Calculated properties

Q: What does MS-PBEl give for the (101) surface of Zr4ZnGa in P4/mcc (8.2 Å film)?
A: The vacuum work function is 3.4 eV.

Q: What does mTASK give for the In₂BP₃(100) surface in I4̄m2, no. 119 (5.6 Å slab)?
A: The vacuum work function is 4.7 eV.

Q: What does LDA give for the (100) surface of MgHfBi in P4/nmm (8.7 Å film)?
A: The vacuum work function is 4.2 eV.

Task: estimate the HSE result for the CaRhSi(100) surface in P4/nmm, no. 129 (4.1 Å slab).
Answer: vacuum work function 3.3 eV

Task: estimate the r2SCAN+D3(BJ) result for a sheet of Hf2TaSSe5 in Cm (1 layer) (remark: doubtful).
Answer: vacuum work function 5.0 eV

Task: estimate the r²SCAN result for the Ni₅Cu(112̄0) surface in P6̄m2, no. 187 (7.4 Å slab).
Answer: vacuum work function 4.2 eV

Task: estimate the r2SCAN+D3(BJ) result for the V₅Si(100) surface in Cmmm, no. 65 (6.1 Å slab).
Answer: vacuum work function 5.0 eV

Task: estimate the GGA-PBEsol result for the FePtCu₂(110) surface in P4mm, no. 99 (7.6 Å slab).
Answer: vacuum work function 5.0 eV